According to r²SCAN+rVV10, a Zn atom (in CH3Zn; bonded to C, and to Si of the surface) of reacted ZnMe2 (split into CH3Zn (on Si) and CH3 (on Si)) on Si(100)-(2×1), with one H on each dimer atom (coverage 0.85 per nm²) (remark: other products may be lower) has an internuclear distance of the zinc-carbon bond of 1.93 Å, an adsorbate–substrate bond distance d(Zn–Si) of 2.33 Å and a vertical distance above the highest heavy atom of the adsorbate-free surface of 2.3 Å.
According to HSE06 on r²SCAN geometries, an O atom (bonded to 2 In and 1 Ga; 3.30 Å from the defect) at an O vacancy holding one H (charge +1; as H on metal; the missing O was bonded to 1 Ga and 2 Zn; nearest metals Ga at 1.8 Å, Zn at 2.0 Å, Zn at 2.3 Å, Zn at 2.9 Å and Zn at 3.2 Å) in amorphous indium gallium zinc oxide with an atomic ratio of In:Ga:Zn = 5:1:3 (remark: such values missed their lab check; a learned potential made the glass) has a ¹⁷O quadrupolar coupling constant C_Q of -4.21 MHz.